Relaxed structures from a DFT study of CH2 adsorbed on α-cristobalite SiO2(101) with 2.4 OSiMe3 and 2.4 OH per nm²

They can include metastable forms and reference structures, such as a clean host or a free molecule. Learned potentials proposed many of the starting structures, and made any amorphous part.

A slab (C13H50O64Si36), relaxed in r2SCAN+rVV10 with the first 40 atoms held:
163
Lattice="12.8567 0 0 -2.0524 12.6918 0 0 0 29" pbc="T T F"
H 7.08 2.814 5
H 3.353 5.987 5
H -0.375 9.16 5
H 8.755 12.333 5
H 1.73 0.184 5.474
H 10.859 3.357 5.474
H 7.132 6.53 5.474
H 3.405 9.703 5.474
O 5.86 1.102 6.332
O 2.133 4.275 6.332
O 11.262 7.448 6.332
O 7.535 10.621 6.332
Si 6.589 2.542 6.355
Si 2.862 5.715 6.355
Si -0.866 8.888 6.355
Si 8.264 12.061 6.355
Si 2.254 0.294 6.843
O 9.267 0.518 6.773
Si 11.383 3.467 6.843
O 5.539 3.691 6.773
Si 7.656 6.64 6.843
O 1.812 6.864 6.773
Si 3.929 9.813 6.843
O 10.941 10.037 6.773
O 0 2.816 6.898
O 9.129 5.989 6.898
O 5.402 9.162 6.898
O 1.675 12.335 6.898
Si 5.232 0.017 7.345
O 2.383 1.84 7.29
Si 1.505 3.19 7.345
O 11.512 5.013 7.29
Si 10.634 6.363 7.345
O 7.785 8.186 7.29
Si 6.907 9.536 7.345
O 4.058 11.358 7.29
O 7.806 2.577 7.414
O 4.078 5.75 7.414
O 0.351 8.923 7.414
O 9.48 12.096 7.414
Si 9.104 1.723 7.833
Si 5.377 4.891 7.848
Si 1.648 8.068 7.841
O 10.411 2.671 7.866
O 6.681 5.845 7.866
O 2.957 9.015 7.866
Si 10.778 11.235 7.853
O -0.774 12.19 7.866
O 5.275 0.638 8.834
O 1.535 3.805 8.845
O 10.686 6.994 8.83
O 6.925 10.146 8.852
O 8.875 1.127 9.308
O 5.184 4.299 9.338
O 1.426 7.487 9.326
O 10.583 10.637 9.34
O 9.559 5.093 10.217
O 2.093 11.429 10.246
Si 4.816 0.207 10.318
O 0.453 1.906 10.278
Si 1.099 3.386 10.345
Si 10.225 6.565 10.314
O 5.83 8.253 10.281
Si 6.485 9.729 10.352
O 11.077 0.573 10.662
O 3.604 6.928 10.705
Si 9.588 1.179 10.75
O 7.35 3.765 10.783
Si 5.842 4.338 10.815
Si 2.112 7.534 10.785
O -0.122 10.094 10.796
Si -1.626 10.678 10.824
O 3.712 1.251 10.859
O -0.003 4.417 10.924
O 9.121 7.609 10.854
O 5.389 10.759 10.951
O 6.082 0.26 11.313
Si 12.54 0.891 11.279
O 9.691 2.695 11.315
O 2.367 3.439 11.343
Si 8.86 4.081 11.271
O 11.485 6.601 11.318
Si 5.075 7.239 11.293
Si 1.376 10.433 11.308
O 5.903 5.854 11.389
O 2.204 9.044 11.369
O 7.744 9.768 11.361
O -1.547 12.198 11.379
O 8.699 0.286 11.743
Si 3.603 2.527 11.847
O 4.952 3.418 11.794
O 1.231 6.627 11.775
O 10.327 9.776 11.811
Si -0.115 5.736 11.856
Si 8.99 8.868 11.865
Si 5.293 12.102 11.854
O 12.456 1.487 12.782
O 8.93 4.681 12.776
O 5.025 7.836 12.802
O 1.413 11.063 12.803
H 12.014 2.33 12.924
H 4.596 8.686 12.939
H 1.081 11.956 12.934
H 8.441 5.487 12.968
O 3.358 1.979 13.339
O 8.753 8.313 13.348
O -0.32 5.322 13.394
O 5.117 11.766 13.417
H 7.451 2.217 13.452
H -0.039 8.38 13.625
H 11.094 8.098 13.878
H 5.848 1.718 13.98
H 6.407 9.871 14.039
H 6.639 6.175 14.114
H 7.853 12.357 14.118
H 9.765 2.194 14.206
H 3.663 4.95 14.195
C 6.895 1.772 14.281
C -0.78 7.994 14.332
H 0.813 3.461 14.446
Si 7.549 0.077 14.705
H 5.098 4.055 14.692
Si -0.347 6.243 14.788
Si 7.999 8.133 14.814
Si 3.115 2.617 14.861
C 4.045 4.23 14.924
C 7.312 6.405 14.944
H 2.078 6.703 14.883
C 9.416 0.169 14.958
H 0.819 1.793 15.017
H 8.074 5.627 15.02
C 6.636 9.382 14.984
C 9.967 1.594 15.097
H 6.977 2.46 15.126
C 1.288 2.771 15.145
H -0.745 8.641 15.212
H 11.048 1.586 15.253
H 5.716 8.922 15.35
H 10.302 5.335 15.428
C 1.335 6.309 15.58
H 6.932 10.157 15.691
H 7.63 12.283 15.85
H 3.414 0.4 15.913
H 9.517 2.122 15.942
H 3.99 4.7 15.909
H 1.685 5.344 15.941
C 11.292 5.368 15.889
H 6.707 6.345 15.854
H 11.618 4.334 16.028
H 3.588 11.855 15.982
C 3.777 1.412 16.112
H 4.864 1.383 16.135
H 9.678 9.438 16.066
H 1.082 3.114 16.162
H 10.035 7.713 16.204
C 9.232 8.446 16.172
C 4.638 12.057 16.195
H 1.295 6.992 16.434
H 5.101 11.122 16.511
H 11.203 5.827 16.876
H 6.734 0.06 17.039
H 3.429 1.692 17.11
H 8.712 8.418 17.134

A slab (C13H50O64Si36), relaxed in r2SCAN+rVV10 with the first 40 atoms held:
163
Lattice="12.8567 0 0 -2.0524 12.6918 0 0 0 29" pbc="T T F"
H 7.08 2.814 5
H 3.353 5.987 5
H -0.375 9.16 5
H 8.755 12.333 5
H 1.73 0.184 5.474
H 10.859 3.357 5.474
H 7.132 6.53 5.474
H 3.405 9.703 5.474
O 5.86 1.102 6.332
O 2.133 4.275 6.332
O 11.262 7.448 6.332
O 7.535 10.621 6.332
Si 6.589 2.542 6.355
Si 2.862 5.715 6.355
Si -0.866 8.888 6.355
Si 8.264 12.061 6.355
Si 2.254 0.294 6.843
O 9.267 0.518 6.773
Si 11.383 3.467 6.843
O 5.539 3.691 6.773
Si 7.656 6.64 6.843
O 1.812 6.864 6.773
Si 3.929 9.813 6.843
O 10.941 10.037 6.773
O 0 2.816 6.898
O 9.129 5.989 6.898
O 5.402 9.162 6.898
O 1.675 12.335 6.898
Si 5.232 0.017 7.345
O 2.383 1.84 7.29
Si 1.505 3.19 7.345
O 11.512 5.013 7.29
Si 10.634 6.363 7.345
O 7.785 8.186 7.29
Si 6.907 9.536 7.345
O 4.058 11.358 7.29
O 7.806 2.577 7.414
O 4.078 5.75 7.414
O 0.351 8.923 7.414
O 9.48 12.096 7.414
Si 9.105 1.722 7.837
Si 5.376 4.892 7.846
Si 1.648 8.07 7.836
O 10.411 2.672 7.866
O 6.682 5.843 7.866
O 2.958 9.014 7.865
Si 10.777 11.234 7.855
O -0.774 12.189 7.865
O 5.287 0.622 8.845
O 10.673 6.994 8.831
O 6.956 10.15 8.843
O 1.509 3.804 8.853
O 8.895 1.125 9.315
O 5.171 4.294 9.33
O 1.411 7.488 9.316
O 10.584 10.64 9.345
O 9.628 5.053 10.239
O 5.911 8.194 10.23
O 2.109 11.381 10.21
Si 4.836 0.156 10.323
O 0.477 1.877 10.278
Si 10.263 6.54 10.322
Si 6.522 9.687 10.327
Si 1.12 3.358 10.361
O 3.64 6.943 10.605
O 11.087 0.578 10.707
O 7.372 3.777 10.71
Si 9.584 1.153 10.771
Si 5.855 4.316 10.794
Si 2.142 7.517 10.751
O -0.118 10.083 10.79
Si -1.624 10.665 10.83
O 3.729 1.182 10.895
O 9.153 7.552 10.912
O 5.393 10.687 10.906
O 0.026 4.349 11.034
Si 5.099 7.222 11.24
O 6.09 0.173 11.339
Si 12.561 0.884 11.301
O 2.422 3.402 11.315
Si 8.861 4.063 11.27
O 11.558 6.591 11.279
O 7.772 9.741 11.342
Si 1.386 10.408 11.291
O 9.652 2.658 11.367
O 5.885 5.82 11.398
O 2.203 9.014 11.371
O -1.548 12.178 11.405
O 8.697 0.217 11.726
O 1.312 6.561 11.736
Si 3.645 2.487 11.846
O 5.009 3.352 11.768
O 10.34 9.749 11.814
Si 5.312 12.007 11.843
Si -0.067 5.733 11.875
Si 9.003 8.842 11.883
O 5 7.858 12.727
O 12.529 1.507 12.798
O 8.868 4.678 12.769
H 4.652 8.749 12.828
O 1.441 11.063 12.775
H 12.155 2.385 12.917
H 8.484 5.549 12.909
H 1.073 11.944 12.897
H 0.049 8.561 13.282
O 3.407 1.991 13.357
O 8.723 8.32 13.368
O 5.174 11.555 13.379
O -0.284 5.478 13.451
H 7.732 1.918 13.823
H 8.18 11.777 13.818
H 5.998 1.611 13.928
H 11.263 8.289 13.853
H 10.097 0.813 14.088
C -0.545 8.247 14.143
H 4.06 4.943 14.16
H 2.412 6.873 14.239
H 1.035 3.751 14.374
C 6.947 1.488 14.452
H 6.34 9.732 14.552
C 8.142 12.544 14.597
H 5.376 3.896 14.688
Si -0.006 6.559 14.703
H 7.263 5.885 14.809
Si 5.266 12.39 14.823
Si 3.238 2.695 14.86
C 4.347 4.194 14.902
Si 8.22 8.156 14.94
H -0.38 8.99 14.927
H 5.757 8.122 14.961
H 0.867 2.142 15.076
C 1.44 3.071 15.123
H 9.002 5.761 15.098
C 1.805 6.649 15.119
H 9.108 12.548 15.107
C 6.521 8.865 15.188
C 8.109 6.339 15.335
H 6.912 2.082 15.369
H 3.034 11.566 15.482
H 2.18 5.731 15.568
C 6.983 12.301 15.568
H 9.605 10.059 15.689
H 1.962 7.458 15.839
H 4.333 4.678 15.882
C 4.029 11.552 15.93
H 3.21 0.517 16.031
H 10.823 6.028 16.046
C 9.437 9.037 16.04
H 4.811 1.253 16.147
H 1.281 3.517 16.108
H 10.403 8.537 16.086
H 4.318 10.507 16.06
H 7.119 11.349 16.087
C 3.743 1.463 16.155
C -0.956 5.938 16.176
H 6.399 9.175 16.229
H 9.051 0.375 16.355
H -0.731 4.885 16.363
H 7.912 6.221 16.405
H 3.966 12.009 16.92
H 3.486 1.854 17.144
H -0.68 6.503 17.07
H 9.041 9.097 17.057

A slab (C13H50O64Si36), relaxed in r2SCAN+rVV10 with the first 40 atoms held:
163
Lattice="12.8567 0 0 -2.0524 12.6918 0 0 0 29" pbc="T T F"
H 7.08 2.814 5
H 3.353 5.987 5
H -0.375 9.16 5
H 8.755 12.333 5
H 1.73 0.184 5.474
H 10.859 3.357 5.474
H 7.132 6.53 5.474
H 3.405 9.703 5.474
O 5.86 1.102 6.332
O 2.133 4.275 6.332
O 11.262 7.448 6.332
O 7.535 10.621 6.332
Si 6.589 2.542 6.355
Si 2.862 5.715 6.355
Si -0.866 8.888 6.355
Si 8.264 12.061 6.355
Si 2.254 0.294 6.843
O 9.267 0.518 6.773
Si 11.383 3.467 6.843
O 5.539 3.691 6.773
Si 7.656 6.64 6.843
O 1.812 6.864 6.773
Si 3.929 9.813 6.843
O 10.941 10.037 6.773
O 0 2.816 6.898
O 9.129 5.989 6.898
O 5.402 9.162 6.898
O 1.675 12.335 6.898
Si 5.232 0.017 7.345
O 2.383 1.84 7.29
Si 1.505 3.19 7.345
O 11.512 5.013 7.29
Si 10.634 6.363 7.345
O 7.785 8.186 7.29
Si 6.907 9.536 7.345
O 4.058 11.358 7.29
O 7.806 2.577 7.414
O 4.078 5.75 7.414
O 0.351 8.923 7.414
O 9.48 12.096 7.414
Si 9.104 1.723 7.833
Si 5.377 4.891 7.848
Si 1.648 8.068 7.84
O 10.411 2.671 7.866
O 6.681 5.845 7.866
O 2.957 9.015 7.866
Si 10.778 11.235 7.852
O -0.774 12.19 7.865
O 5.276 0.638 8.834
O 1.534 3.806 8.845
O 10.688 6.996 8.829
O 6.923 10.144 8.853
O 8.877 1.128 9.309
O 5.185 4.298 9.338
O 1.424 7.487 9.326
O 10.585 10.636 9.34
O 9.569 5.09 10.216
O 2.11 11.422 10.247
Si 4.825 0.204 10.319
O 0.465 1.901 10.277
Si 1.106 3.383 10.345
Si 10.233 6.562 10.314
O 5.841 8.25 10.291
Si 6.493 9.727 10.356
O 11.085 0.577 10.655
Si 9.595 1.179 10.749
O 3.609 6.927 10.691
O 7.356 3.766 10.775
Si 5.846 4.334 10.813
Si 2.116 7.53 10.781
O -0.113 10.096 10.787
Si -1.619 10.676 10.821
O 3.718 1.241 10.867
O 0.003 4.408 10.932
O 9.128 7.602 10.86
O 5.398 10.754 10.963
O 6.096 0.26 11.309
Si 12.547 0.889 11.277
O 9.694 2.694 11.316
O 2.379 3.437 11.336
Si 8.864 4.08 11.268
O 11.497 6.599 11.313
Si 5.076 7.234 11.293
Si 1.384 10.429 11.307
O 5.904 5.849 11.391
O 2.207 9.037 11.372
O 7.758 9.769 11.356
O -1.544 12.195 11.379
O 8.712 0.282 11.744
Si 3.611 2.522 11.848
O 4.963 3.409 11.792
O 1.242 6.617 11.774
O 10.341 9.769 11.809
Si -0.108 5.733 11.857
Si 9.001 8.867 11.865
Si 5.303 12.102 11.859
O 12.462 1.486 12.78
O 8.93 4.682 12.773
O 5.01 7.824 12.804
O 1.416 11.058 12.802
H 12.017 2.327 12.922
H 4.561 8.664 12.942
H 1.084 11.953 12.931
H 8.443 5.49 12.962
O 3.361 1.983 13.341
H 7.444 2.227 13.445
O -0.317 5.327 13.397
O 8.764 8.317 13.35
O 5.126 11.778 13.423
H -0.035 8.387 13.621
H 11.099 8.105 13.879
H 5.846 1.725 13.982
H 6.36 9.815 14.01
H 6.641 6.187 14.119
H 7.865 12.374 14.133
H 9.765 2.213 14.182
H 3.668 4.958 14.184
C 6.894 1.783 14.279
C -0.774 8.001 14.331
H 0.818 3.47 14.443
Si 7.556 0.094 14.708
H 5.103 4.064 14.681
Si -0.339 6.252 14.789
Si 8.005 8.144 14.815
Si 3.12 2.628 14.861
C 4.051 4.241 14.915
C 7.316 6.417 14.947
H 2.086 6.712 14.874
C 9.422 0.198 14.964
H 0.825 1.804 15.02
H 8.078 5.638 15.02
C 6.647 9.397 14.972
C 9.968 1.627 15.082
H 6.977 2.476 15.12
C 1.293 2.783 15.145
H 11.048 1.626 15.241
H -0.737 8.65 15.21
H 10.311 5.349 15.441
H 5.753 8.961 15.424
C 1.345 6.32 15.575
H 6.977 10.223 15.603
H 3.416 0.416 15.924
H 9.513 2.166 15.918
H 3.999 4.715 15.898
H 1.696 5.356 15.937
C 11.303 5.381 15.896
H 6.714 6.356 15.859
H 7.636 12.328 15.866
H 11.627 4.346 16.036
H 3.603 11.86 15.992
C 3.782 1.428 16.117
H 4.869 1.397 16.139
H 9.689 9.448 16.06
H 1.087 3.13 16.16
H 10.033 7.722 16.216
C 9.235 8.46 16.174
C 4.652 12.073 16.202
H 1.308 7.006 16.427
H 5.125 11.144 16.52
H 11.219 5.842 16.883
H 6.745 0.079 17.042
H 3.436 1.714 17.114
H 8.712 8.445 17.135

A slab (C13H50O64Si36, net moment 2 μB), relaxed in r2SCAN+rVV10 with the first 40 atoms held:
163
Lattice="12.8567 0 0 -2.0524 12.6918 0 0 0 29" pbc="T T F"
H 7.08 2.814 5
H 3.353 5.987 5
H -0.375 9.16 5
H 8.755 12.333 5
H 1.73 0.184 5.474
H 10.859 3.357 5.474
H 7.132 6.53 5.474
H 3.405 9.703 5.474
O 5.86 1.102 6.332
O 2.133 4.275 6.332
O 11.262 7.448 6.332
O 7.535 10.621 6.332
Si 6.589 2.542 6.355
Si 2.862 5.715 6.355
Si -0.866 8.888 6.355
Si 8.264 12.061 6.355
Si 2.254 0.294 6.843
O 9.267 0.518 6.773
Si 11.383 3.467 6.843
O 5.539 3.691 6.773
Si 7.656 6.64 6.843
O 1.812 6.864 6.773
Si 3.929 9.813 6.843
O 10.941 10.037 6.773
O 0 2.816 6.898
O 9.129 5.989 6.898
O 5.402 9.162 6.898
O 1.675 12.335 6.898
Si 5.232 0.017 7.345
O 2.383 1.84 7.29
Si 1.505 3.19 7.345
O 11.512 5.013 7.29
Si 10.634 6.363 7.345
O 7.785 8.186 7.29
Si 6.907 9.536 7.345
O 4.058 11.358 7.29
O 7.806 2.577 7.414
O 4.078 5.75 7.414
O 0.351 8.923 7.414
O 9.48 12.096 7.414
Si 9.104 1.724 7.832
Si 5.376 4.89 7.848
Si 1.649 8.068 7.843
O 10.411 2.671 7.866
O 6.681 5.844 7.866
O 2.957 9.016 7.866
Si 10.776 11.236 7.851
O -0.773 12.188 7.866
O 5.288 0.639 8.832
O 1.544 3.808 8.843
O 10.684 6.994 8.831
O 6.916 10.133 8.858
O 8.874 1.13 9.307
O 5.176 4.286 9.331
O 1.437 7.49 9.332
O 10.562 10.647 9.34
O 9.531 5.098 10.204
O 2.092 11.43 10.227
Si 4.817 0.209 10.311
O 0.45 1.903 10.256
Si 1.097 3.382 10.335
Si 10.208 6.564 10.312
O 5.817 8.258 10.316
Si 6.476 9.732 10.366
O 11.072 0.578 10.664
Si 9.584 1.188 10.75
O 3.705 1.255 10.833
O 7.34 3.742 10.777
Si 5.836 4.328 10.806
O 3.592 6.944 10.765
Si 2.097 7.543 10.803
O -0.138 10.108 10.765
Si -1.643 10.688 10.82
O -0.01 4.414 10.903
O 9.113 7.616 10.853
O 5.388 10.775 10.955
O 6.064 0.258 11.328
Si 12.535 0.903 11.272
O 9.693 2.705 11.309
O 2.353 3.431 11.349
Si 8.846 4.081 11.262
O 11.463 6.585 11.324
Si 5.079 7.232 11.328
Si 1.353 10.449 11.285
O 5.914 5.847 11.361
O 2.166 9.055 11.389
O 7.741 9.775 11.37
O -1.561 12.205 11.386
O 8.688 0.303 11.74
Si 3.598 2.519 11.837
O 4.94 3.42 11.793
Si -0.131 5.722 11.847
O 1.205 6.629 11.78
O 10.326 9.779 11.812
Si 8.986 8.872 11.869
Si 5.288 12.111 11.864
O 12.46 1.53 12.764
O 8.91 4.693 12.763
O 1.36 11.116 12.769
H 12.089 2.412 12.873
O 5.087 7.77 12.854
H 1.053 12.024 12.867
H 8.402 5.489 12.95
H 4.467 8.446 13.165
O 3.359 1.94 13.317
O -0.331 5.273 13.378
O 8.768 8.317 13.355
O 5.129 11.802 13.434
H 7.574 2.272 13.496
H 0.038 8.315 13.672
H 11.157 8.081 13.882
H 5.968 1.796 14.036
H 6.63 6.2 14.134
H 6.246 9.715 14.128
H 2.575 9.999 14.219
H 7.956 12.045 14.241
H 9.911 1.103 14.319
C 7.021 1.816 14.32
H 3.718 4.837 14.311
C -0.73 7.94 14.357
H 0.845 3.388 14.506
Si 7.672 0.107 14.688
C 9.542 0.183 14.775
H 5.131 3.925 14.833
Si -0.353 6.169 14.787
Si 8.036 8.13 14.831
C 3.248 9.341 14.75
Si 3.13 2.491 14.873
H 2.09 6.461 14.857
H 0.811 1.701 15.013
C 4.07 4.093 15.03
H 8.069 5.625 15.016
C 7.318 6.414 14.956
C 6.722 9.413 15.059
H 7.133 2.477 15.185
C 1.306 2.661 15.176
H -0.697 8.57 15.249
H 10.274 5.301 15.409
H 3.143 8.452 15.353
H 7.153 10.302 15.521
C 1.329 6.168 15.585
H 5.937 9.043 15.724
H 3.435 0.203 15.755
H 9.898 0.158 15.809
C 11.264 5.303 15.868
H 6.727 6.356 15.875
C 3.794 1.198 16.032
H 4.881 1.173 16.043
H 11.572 4.26 15.986
H 3.976 4.528 16.027
H 1.614 5.205 16.001
H 9.771 9.376 16.068
H 3.848 11.827 16.123
H 1.114 2.97 16.207
H 10.072 7.641 16.207
C 9.293 8.399 16.177
C 4.888 12.125 16.262
H 1.341 6.904 16.394
H 5.434 11.254 16.623
H 11.187 5.741 16.865
H 6.971 0.195 17.046
H 3.454 1.396 17.052
H 8.778 8.39 17.143

A slab (C13H50O64Si36), relaxed in r2SCAN+rVV10 with the first 40 atoms held:
163
Lattice="12.8567 0 0 -2.0524 12.6918 0 0 0 29" pbc="T T F"
H 7.08 2.814 5
H 3.353 5.987 5
H -0.375 9.16 5
H 8.755 12.333 5
H 1.73 0.184 5.474
H 10.859 3.357 5.474
H 7.132 6.53 5.474
H 3.405 9.703 5.474
O 5.86 1.102 6.332
O 2.133 4.275 6.332
O 11.262 7.448 6.332
O 7.535 10.621 6.332
Si 6.589 2.542 6.355
Si 2.862 5.715 6.355
Si -0.866 8.888 6.355
Si 8.264 12.061 6.355
Si 2.254 0.294 6.843
O 9.267 0.518 6.773
Si 11.383 3.467 6.843
O 5.539 3.691 6.773
Si 7.656 6.64 6.843
O 1.812 6.864 6.773
Si 3.929 9.813 6.843
O 10.941 10.037 6.773
O 0 2.816 6.898
O 9.129 5.989 6.898
O 5.402 9.162 6.898
O 1.675 12.335 6.898
Si 5.232 0.017 7.345
O 2.383 1.84 7.29
Si 1.505 3.19 7.345
O 11.512 5.013 7.29
Si 10.634 6.363 7.345
O 7.785 8.186 7.29
Si 6.907 9.536 7.345
O 4.058 11.358 7.29
O 7.806 2.577 7.414
O 4.078 5.75 7.414
O 0.351 8.923 7.414
O 9.48 12.096 7.414
Si 9.105 1.722 7.837
Si 5.376 4.892 7.846
Si 1.648 8.07 7.836
O 10.41 2.673 7.866
O 6.682 5.843 7.866
O 2.958 9.014 7.865
Si 10.777 11.234 7.854
O -0.774 12.189 7.865
O 5.285 0.622 8.844
O 10.67 6.995 8.831
O 6.953 10.151 8.843
O 1.51 3.806 8.851
O 8.895 1.122 9.313
O 5.171 4.293 9.33
O 1.413 7.488 9.317
O 10.585 10.64 9.345
O 9.61 5.066 10.239
O 5.895 8.206 10.233
O 2.097 11.39 10.216
Si 4.827 0.164 10.323
O 0.463 1.886 10.273
Si 10.251 6.549 10.323
Si 6.512 9.697 10.328
Si 1.11 3.365 10.358
O 3.634 6.938 10.619
O 11.082 0.572 10.713
O 7.366 3.77 10.72
Si 9.582 1.157 10.77
Si 5.852 4.319 10.795
Si 2.138 7.52 10.755
O -0.123 10.081 10.8
Si -1.626 10.67 10.831
O 3.722 1.196 10.886
O 9.146 7.569 10.908
O 5.387 10.704 10.901
O 0.017 4.363 11.02
Si 5.095 7.224 11.244
O 6.077 0.184 11.343
Si 12.557 0.887 11.299
O 2.406 3.408 11.32
Si 8.858 4.065 11.27
O 11.544 6.598 11.283
O 7.76 9.75 11.347
Si 1.382 10.411 11.295
O 9.66 2.666 11.354
O 5.89 5.826 11.391
O 2.205 9.019 11.368
O -1.544 12.186 11.398
O 8.686 0.234 11.73
O 1.297 6.574 11.742
Si 3.634 2.495 11.845
O 4.995 3.366 11.77
O 10.329 9.766 11.817
Si 5.304 12.02 11.843
Si -0.079 5.739 11.873
Si 8.994 8.855 11.884
O 5.003 7.853 12.735
O 12.528 1.511 12.795
O 8.871 4.67 12.773
H 4.651 8.743 12.84
O 1.438 11.06 12.783
H 12.142 2.383 12.918
H 8.464 5.529 12.925
H 1.072 11.942 12.907
H 0.019 8.556 13.294
O 3.398 1.992 13.354
O -0.294 5.469 13.446
O 8.717 8.336 13.371
O 5.165 11.57 13.379
H 7.725 1.936 13.814
H 8.169 11.788 13.807
H 5.992 1.626 13.919
H 11.23 8.271 13.851
H 10.098 0.826 14.072
C -0.579 8.233 14.15
H 4.016 4.948 14.154
H 2.383 6.87 14.278
C 6.941 1.507 14.445
H 1.009 3.734 14.369
H 6.332 9.763 14.527
C 8.139 12.558 14.583
H 5.344 3.917 14.684
H 7.194 5.914 14.749
Si -0.039 6.544 14.707
Si 5.262 12.41 14.821
Si 3.218 2.694 14.856
C 4.312 4.204 14.898
Si 8.189 8.163 14.933
H -0.426 8.974 14.939
H 5.729 8.168 14.965
H 0.848 2.124 15.072
C 1.418 3.056 15.118
H 8.923 5.751 15.086
H 9.106 12.557 15.09
C 1.766 6.644 15.15
C 6.503 8.905 15.176
C 8.034 6.344 15.303
H 6.903 2.105 15.359
H 3.033 11.587 15.489
H 2.14 5.729 15.605
C 6.983 12.325 15.56
H 9.605 10.025 15.731
H 4.293 4.692 15.876
H 1.907 7.456 15.87
C 4.029 11.575 15.935
H 3.207 0.516 16.026
H 10.773 5.948 15.991
H 4.802 1.264 16.143
H 1.258 3.501 16.104
H 10.366 8.479 16.108
C 9.411 9.001 16.061
H 4.32 10.531 16.067
H 7.119 11.378 16.087
C 3.733 1.466 16.151
C 11.849 5.907 16.161
H 6.392 9.232 16.212
H 9.054 0.407 16.34
H -0.743 4.869 16.371
H 7.803 6.215 16.365
H 3.969 12.036 16.923
H 3.473 1.855 17.14
H -0.789 6.496 17.055
H 9.006 9.05 17.075

A slab (C12H48O64Si36), relaxed in r2SCAN+rVV10 with the first 40 atoms held:
160
Lattice="12.8567 0 0 -2.0524 12.6918 0 0 0 29" pbc="T T F"
H 7.08 2.814 5
H 3.353 5.987 5
H -0.375 9.16 5
H 8.755 12.333 5
H 1.73 0.184 5.474
H 10.859 3.357 5.474
H 7.132 6.53 5.474
H 3.405 9.703 5.474
O 5.86 1.102 6.332
O 2.133 4.275 6.332
O 11.262 7.448 6.332
O 7.535 10.621 6.332
Si 6.589 2.542 6.355
Si 2.862 5.715 6.355
Si -0.866 8.888 6.355
Si 8.264 12.061 6.355
Si 2.254 0.294 6.843
O 9.267 0.518 6.773
Si 11.383 3.467 6.843
O 5.539 3.691 6.773
Si 7.656 6.64 6.843
O 1.812 6.864 6.773
Si 3.929 9.813 6.843
O 10.941 10.037 6.773
O 0 2.816 6.898
O 9.129 5.989 6.898
O 5.402 9.162 6.898
O 1.675 12.335 6.898
Si 5.232 0.017 7.345
O 2.383 1.84 7.29
Si 1.505 3.19 7.345
O 11.512 5.013 7.29
Si 10.634 6.363 7.345
O 7.785 8.186 7.29
Si 6.907 9.536 7.345
O 4.058 11.358 7.29
O 7.806 2.577 7.414
O 4.078 5.75 7.414
O 0.351 8.923 7.414
O 9.48 12.096 7.414
Si 9.104 1.722 7.835
Si 5.376 4.891 7.847
Si 1.649 8.069 7.84
O 10.411 2.671 7.866
O 6.681 5.844 7.866
O 2.957 9.015 7.865
Si 10.778 11.235 7.854
O -0.774 12.19 7.865
O 5.282 0.634 8.836
O 10.676 7 8.828
O 6.936 10.15 8.847
O 1.522 3.801 8.85
O 8.881 1.123 9.31
O 5.18 4.296 9.334
O 1.431 7.485 9.325
O 10.586 10.639 9.344
O 9.618 5.063 10.22
O 2.127 11.402 10.235
Si 4.844 0.182 10.321
O 0.493 1.884 10.3
Si 10.255 6.547 10.318
O 5.886 8.219 10.26
Si 6.515 9.706 10.342
Si 1.127 3.368 10.359
O 11.097 0.579 10.648
O 7.377 3.77 10.726
O 3.638 6.939 10.667
Si 9.599 1.16 10.751
Si 5.864 4.321 10.799
Si 2.14 7.525 10.772
O -0.107 10.098 10.782
Si -1.617 10.667 10.826
O 3.736 1.208 10.886
O 9.143 7.56 10.903
O 5.403 10.713 10.948
O 0.026 4.373 10.991
O 6.117 0.227 11.309
Si 12.552 0.881 11.291
O 9.683 2.668 11.337
O 2.422 3.427 11.321
Si 8.876 4.065 11.26
O 11.543 6.598 11.284
Si 5.107 7.225 11.274
O 7.78 9.754 11.339
Si 1.391 10.422 11.3
O 5.91 5.829 11.394
O 2.208 9.027 11.376
O -1.553 12.179 11.405
O 8.732 0.234 11.735
Si 3.644 2.505 11.848
O 5.006 3.374 11.78
O 1.289 6.588 11.76
O 10.353 9.743 11.807
Si 5.321 12.058 11.85
Si -0.078 5.733 11.865
Si 9.007 8.85 11.876
O 12.448 1.484 12.793
O 8.908 4.677 12.76
O 5.052 7.834 12.777
O 1.428 11.062 12.791
H 12.068 2.361 12.907
H 8.452 5.508 12.922
H 4.676 8.712 12.9
H 1.079 11.95 12.917
O 3.395 1.991 13.35
O -0.305 5.406 13.423
O 8.736 8.336 13.367
H 0.024 8.487 13.442
O 5.144 11.692 13.404
H 7.666 2.132 13.63
H 11.186 8.21 13.845
H 5.98 1.732 13.961
H 3.869 4.96 14.165
C -0.653 8.138 14.227
H 9.897 0.326 14.271
H 6.418 9.889 14.333
C 6.992 1.686 14.367
H 0.929 3.615 14.4
H 6.853 6.064 14.404
H 2.257 6.813 14.553
H 5.244 3.989 14.69
Si -0.175 6.418 14.749
Si 5.455 12.629 14.755
Si 3.183 2.668 14.86
C 4.201 4.228 14.907
Si 8.099 8.136 14.883
H 0.842 1.974 15.042
H 8.453 5.635 15.048
C 1.365 2.929 15.127
C 7.632 6.348 15.119
H 5.675 8.511 15.138
H -0.556 8.838 15.06
C 6.558 9.15 15.121
C 7.282 12.645 15.13
H 7.032 2.317 15.259
C 1.581 6.504 15.354
H 7.681 11.666 15.395
H 10.542 5.627 15.711
H 1.942 5.561 15.759
H 3.41 11.777 15.828
H 4.164 4.713 15.885
H 9.679 9.716 15.936
H 3.336 0.467 15.975
H 9.531 0.63 15.967
C 11.58 5.665 16.045
H 4.859 1.346 16.136
C 3.777 1.454 16.134
H 1.177 3.328 16.128
H 7.189 6.238 16.113
H 1.648 7.256 16.146
H 10.259 8.063 16.135
C 9.367 8.686 16.13
H 6.613 9.68 16.073
C 4.455 11.874 16.128
H 11.899 4.639 16.244
H 4.82 10.877 16.374
H 11.616 6.217 16.986
H 4.49 12.479 17.037
H 3.473 1.79 17.13
H 8.928 8.654 17.131
